First-principles data

CaMn<sub>2</sub>Ga<sub>2</sub> intermetallic (#71) by r²SCAN => magnetization M 0.00 μB per atom
LuIn intermetallic (#221) by r²SCAN => magnetization M 0.00 μB per atom
PbTh<sub>2</sub>O<sub>4</sub>F<sub>2</sub> (#59) by r²SCAN => magnetization M 0.00 μB per atom
magnesium telluride (MgTe) (#221) by HSE06 => magnetization M 0.00 μB per atom
lanthanum nitride (LaN) (#62) by optB88-vdW => magnetization M 0.00 μB per atom
FeGaAl intermetallic (#43) by r²SCAN => magnetization M 0.00 μB per atom
cesium rubidium cobalt fluoride Cs<sub>2</sub>RbCoF<sub>6</sub> (#225) by r2SCAN+U => magnetization M 0.00 μB per atom
full-Heusler Co<sub>2</sub>ZrGa by PBE => magnetization M 0.25 μB per atom